Calculated properties

## a Ga dangling bond (backed by three N) with added OH near the interface of Al2O3 on Al0.25Ga0.75N(0001), 0.8 Å into the Al0.25Ga0.75N from interface 1, the Ga face, (0001), of Al0.25Ga0.75N against Al2O3
DFT (r2SCAN) results
remark: one site in one model; the passivant also bonds to other atoms; this method missed its lab check
oxygen-hydrogen bond length, charge state 0: 0.961 Å
oxygen–hydrogen harmonic stretching wavenumber, charge state 0: 3795 cm-1
anharmonic O–H stretch-mode frequency at charge state 0: 3618 cm-1
harmonic vibrational frequency of the O-D stretch, charge 0: 2763 cm-1
anharmonic fundamental O–²H stretch wavenumber, charge state 0: 2668 cm-1